When O_i in a-In-Zn-O (In:Zn = 1:3) (at a site where it rests at charge 0 as a peroxide ion, with O bonded to Zn at 2.01 Å, Zn at 2.09 Å, In at 2.21 Å, and O bonded to Zn at 1.97 Å, In at 2.15 Å) is calculated with hybrid DFT (HSE06) (remark: a learned potential made the glass; not checked against measurements, and a related check on crystals missed; a single hole may be bound too weakly; one site in one model), the correlation energy U including structural relaxation is -1.03 eV.

We ran ωB97M-V/C-PCM//B3LYP-D4 on aqueous-phase H₃PO₄ attack cleaving the Hf–N linkage of the Hf(OH)₃-NHHf(OH)₃ cluster representing an oxidized hafnium nitride surface (1 M etchant, 3 more waters treated explicitly, bond from the metal to the incoming group forms first) (remark: this method missed its lab check; another path, with a much lower barrier, may be taken instead; rough, as its top isn't a saddle; the metal has fewer neighbors than in many solids, so may react far more easily than its film; the metal may hold too few waters; ωB97M-V's barriers on metals are below measured ones; forms with a further bridge, which can be much lower, were left out) and found that its lg(k/s⁻¹) per bond from Eyring theory at 25 °C and c(etchant) = 1 mol/L is -0.1.

When tantalum substituting for silicon (TaSi) in hexagonal Pd₂Si in P-62m (most stable of the symmetry-inequivalent sites) is calculated with optB86b-vdW on r²SCAN geometries (remark: not checked against measurements), the solution energy of Ta relative to bulk Ta and bulk Si is 1.73 eV.

When an O atom (bonded to 4 In; 3.71 Å from the defect) at an O vacancy (charge +2; the missing O was bonded to 3 In; nearest metals In at 2.1 Å, In at 2.2 Å, In at 2.5 Å, In at 3.4 Å and In at 3.8 Å) in amorphous In₂O₃ is calculated with HSE06 on r²SCAN geometries (remark: such values missed their lab check; a learned potential made the glass), the nuclear quadrupole coupling constant C_Q of ¹⁷O is 1.82 MHz.

When silicon–chlorine bond cleavage by HF in aqueous media on a halogen-etched silicon surface modeled as a Si(SiH₃)₃–Cl cluster (plus 3 explicit H2O, etchant conc. 1 M, proceeding associatively) is calculated with ωB97M-V/SMD//B3LYP-D4 (remark: this method missed its lab check; the change with temperature is unreliable; a lower path may exist), the Gibbs free energy barrier at 80 °C (largest rise from the reactants or any preceding minimum) is 35.4 kJ mol⁻¹ and the lg(k/s⁻¹) per bond from Eyring theory at 80 °C and c(etchant) = 1 mol/L is 7.6.

We ran r²SCAN+rVV10 on rescaled rev-vdW-DF2 geometries on subsurface interstitial P under the ferromagnetic Ni(100) surface (1.8 P atoms/nm², most stable site 2.15 to 4.3 Å deep) (remark: the same calculation in rev-vdW-DF2 missed its lab check on pure metals) and found that its E_abs(P) vs. PH₃(g) − 3/2 H₂(g) (exothermic if < 0) is 1.49 eV and its relative energy vs. surface P is 3.97 eV.

We ran DD-r²SCAN on Y on Hf's site next to interstitial H in HfO2 in Pca21 (in its lowest form at each charge) (remark: not checked against measurements) and found that its relaxation volume of the defect with charge 0 is 7.9 Å³, its dE_f/dε for biaxial strain in the (001) plane, tension positive, q = 0 is -151 meV/% and its slope of defect formation energy vs. axial tensile strain, uniaxial stress in the [100] direction, q = 0 is -43 meV/%.

When the gas-phase protolysis SiCl(CH3)2(N(CH3)2) + HCl → SiCl2(CH3)(N(CH3)2) + CH4 is calculated with transition-state theory with Eckart tunneling on PBE0-D3(BJ)//ωB97X-D3(BJ) (remark: the same calculation in ωB97M-V missed its lab check on rates), the decadic logarithm of the reaction rate constant in cm³ per molecule per second at 100 °C in the high-pressure limit is -33.8, the decadic logarithm of the reaction rate constant in cm³ per molecule per second at 200 °C in the high-pressure limit is -29.5, the decadic logarithm of the reaction rate constant in cm³ per molecule per second at 300 °C in the high-pressure limit is -26.6 and the decadic logarithm of the reaction rate constant in cm³ per molecule per second at 400 °C in the high-pressure limit is -24.6.

We ran PBEsol on r²SCAN geometries on osmium substituting for titanium (OsTi) in orthorhombic TiSi₂ in Fddd (remark: not checked against measurements) and found that its solution energy of Os relative to bulk Os and bulk Ti is 0.76 eV.

When interstitial Ni in amorphous ZrSiO₄ (charge state 0, averaged over the lowest-energy site in each cell) is calculated with PBEsol on r²SCAN geometries (remark: not checked against measurements; a learned potential made the glass), the E_sol vs. bulk Ni is 1.61 eV and the E_sol vs. isolated Ni atom is -3.85 eV.

When a C atom (in a molecule with no bond to the surface; bonded to 3 H and N; one of 4 alike) of intact adsorbed Hf(NEtMe)4 on β-Si₃N₄(0001) (6.0 NH₂/nm², 6.0 NH/nm²) (areal coverage of 0.67 per square nanometer) is calculated with r²SCAN ΔSCF on r²SCAN+rVV10 geometries (remark: not checked against measurements), the C 1s core-level shift (CLS) vs. C bonded to 3 H and N in gas-phase TEMAH, averaged over 4 such atoms is -1.17 eV, the initial-state C 1s binding energy shift vs. C bonded to 3 H and N in gas-phase Hf(NEtMe)4, mean of 4 such atoms is -0.26 eV and the ΔEFS(C 1s) vs. ⟨C(3 H, N)⟩ over 4 atoms in Hf(NEtMe)4(g) is -0.91 eV.

We ran r²SCAN + one-dimensional multiphonon theory with HSE06 coupling on an aluminum–tellurium defect pair (AlSi–TeSi) in diamond cubic Si in Fd-3m (total magnetic moment 0 μB for q = +1 and 1 μB for q = 0) (remark: depends on the cell's size; other routes probably dominate; near or past the s-wave limit, so it only shows fast capture; such values missed their lab check badly, and real capture can be far faster) and found that its direct MPE electron capture cross section at 300 K (initial charge +1) is 3.5e-13 cm².

When the reaction Al(OH)* + F* + H2O(g) → Al(OH)2* + HF(g) at a top Al atom (originally bonded to 3 F and 3 O) on fluorinated α-Al2O3(0001), with 10.2 F per nm² (in a rebuilt form of the surface, 1.37 nm² cell) is calculated with ωB97M-V//r²SCAN+rVV10 (remark: not checked against measurements; the surface has many rebuilt forms, and lower ones may exist), the reaction energy ΔE for taking up the ligand is 0.07 eV.

When the gas-phase dissociation Zr(SiMe3)(OMe)3⁻ → Zr(OMe)3⁻ + SiMe3 is calculated with ωB97M-V//ωB97X-D3(BJ) (remark: not checked against measurements; the ion is at best metastable; a dipole-bound anion wouldn't show in this basis), the fragmentation energy at 0 K is 2.28 eV.

When Pd diffusion in the Rh bulk is calculated with RPBE (remark: the same calculation in r2SCAN missed its lab check), the vacancy-mediated migration barrier of substitutional Pd on Rh sites, as an Pd–vacancy pair is 1.72 eV.

We ran ωB97M-V//ωB97X-D3(BJ) on the pre-reactive complex for the protonolysis reaction In(NH₂)Cl₂ + NH₃ → In(NH₂)₂Cl + HCl in the gas phase (spin multiplicity 1) (remark: not checked against measurements) and found that its enthalpy relative to the separated reactants at 298 K is -104.4 kJ mol⁻¹.